compound, case, method, remark, result
amorphous SiOCN with 11% H (modelled as Si40O40N18C10H14), "reaction Si-C + HCl → Si-Cl + H-C of one molecule with one Si-C bond, at one 1.98 Å bond picked for a low product, with the attacked Si bonded to 2 O, 1 N and 1 C, and the leaving C to 2 H and 2 Si at angles of 97°, 109° and 140° to the bond, with the molecule beside it, before it reacts", r2SCAN+rVV10, the glass is a bond-switching model, distance from the attacked Si to the leaving C 1.97 Å; distance from the attacked Si to the molecule's Cl 4.01 Å; distance from the molecule's Cl to the transferred H 1.30 Å; distance from the leaving C to the transferred H 4.40 Å
Si32C16O48H32 model of organosilicate glass (SiCOH) in which one bridge in four is CH2, "reaction Si-C + CH3OH → Si-OCH3 + H-C of one molecule with one Si-C bond, at one 1.84 Å bond picked for a low product, with the attacked Si bonded to 3 O and 1 C, and the leaving C to 2 H and 2 Si at angles of 106°, 111° and 117° to the bond, in the product", r2SCAN+rVV10, the glass is a bond-switching model, distance from the attacked Si to the leaving C 3.90 Å; distance from the attacked Si to the molecule's O 1.61 Å; distance from the molecule's O to the transferred H 2.37 Å; distance from the leaving C to the transferred H 1.09 Å
carbon-doped oxide (SiCOH) with one CH3 per Si (amorphous Si22C22O33H66 model), "reaction Si-CH3 + CH3OH → Si-OCH3 + CH4 of one molecule with one Si-CH3 bond, at one 1.84 Å bond picked as typical, with the attacked Si bonded to 3 O and 1 C, and the leaving C to 3 H and 1 Si at angles of 110°, 111° and 112° to the bond, with the molecule beside it, before it reacts", r2SCAN+rVV10, the glass is a bond-switching model, distance from the attacked Si to the leaving C 1.84 Å; distance from the attacked Si to the molecule's O 3.69 Å; distance from the molecule's O to the transferred H 0.97 Å; distance from the leaving C to the transferred H 2.90 Å